Simulation summary

Cd<sub>2</sub>ZnSe<sub>3</sub>(010) surface in Imm2 (12.6-Å-thick slab) was studied in HSE12 (remark: doubtful: it includes the strain energy of another functional's geometry), where its surface energy equals 0.34 J/m².
Within r²SCAN+D3(BJ), Ag substituting for Si in 1T-SiTe2 in P-3m1 (1 in 9) is found to have a lattice constant a of 3.785 Å, a lattice constant c of 6.697 Å, a mean distance from the doped site to its 6 nearest neighbours of 2.811 Å and a change in volume per atom of -0.325 %.
Within PBEsol, a substitutional Ag impurity at the W site (AgW) in beta-WP<sub>2</sub> (8.33% Ag-doped) (remark: doubtful: the average over energy may be far from the value at the Fermi level itself, and can even change the other way) is found to have a density of states within about 0.4 eV of the Fermi level of 0.228 states/eV per atom.
Within BLYP, V<sub>3</sub>Ni<sub>2</sub>(110) surface in I4/mmm (5.3-Å-thick slab) is found to have a work function of 3.51 eV.